compound  space group  functional  result
Y2Pt3CuGa4  P-4m2  r2SCAN  electrons per atom (filled shells, Ga 4s) 1.2; band centre from the Fermi level (filled shells, Ga 4s) -7.04 eV; electrons per atom (filled shells, Ga 4p) 2.3; band centre from the Fermi level (filled shells, Ga 4p) -3.39 eV
F₈FeH₂Na₂  C2/m  r²SCAN+U  field gradient Vzz (Na) 0.53 ×10²¹ V/m²; field gradient's asymmetry (Na) 0.92; quadrupole coupling size (Na) 1.32 MHz; highest NQR line (Na) 0.748 MHz; field gradient Vzz (Fe) -4.22 ×10²¹ V/m²; field gradient's asymmetry (Fe) 0.07
CsS₄Y  P4/nbm  r²SCAN+rVV10  energy above hull 2 meV/atom; cohesive energy 4.38 eV/atom; density 3.84 g/cm³
AlB₄H₁₆K  Fddd  r2SCAN  hole mass (along a) 2.0 m_e; hole mass (along b) 6.8 m_e; hole mass (along c) 7.1 m_e
LaNi₂ScSi₂  P-3m1  r2SCAN  permittivity at 633 nm (ε1) 2.7; permittivity at 633 nm (ε2) 14
O₈P₂PdSr  C2/c  r²SCAN shifted to the HSE06 gap  onset of direct absorption at 1 per μm 3.08 eV; calculated onset above band gap 0.49 eV; onset of direct absorption at 10 per μm 3.63 eV; direct absorption at 589 nm 0.00 per μm; efficiency of an ideal solar cell 0.5 μm thick by direct absorption 3.1 %
Ag₂Ba₅Mg  I4/mcm  r2SCAN  volume 44 Å³/atom
C₃₂H₂₈N₆NiO₄  P-1  r²SCAN+rVV10  site moments (Ni) 1.61 μB